First-principles data

| Compound | Space group | Case | Functional | Result |
|---|---|---|---|---|
| AlTlLi<sub>2</sub>Se<sub>2</sub>S<sub>2</sub> | C2 | - | MACE-MPA-0 (machine-learned potential) | lowest optical phonon at the zone centre (negative if imaginary) 61.03 cm⁻¹ |
| LiAuH2 | R-3m | -1% uniaxial strain along [11-20] | DFT (PBEsol) | lowest optical phonon at the zone centre (negative if imaginary) 238.7 cm⁻¹ |
| Ag5BrI4 | I4/mmm | - | DFT (PBEsol) | lowest optical phonon at the zone centre (negative if imaginary) 17.04 cm⁻¹; mean electronic relative permittivity 7.907; long-wavelength refractive index (mean over directions) 2.812 |
| Lu<sub>2</sub>SrS<sub>2</sub>H<sub>4</sub> | I4/mmm | - | DFT (PBEsol) | lowest optical phonon at the zone centre (negative if imaginary) 71.19 cm⁻¹ |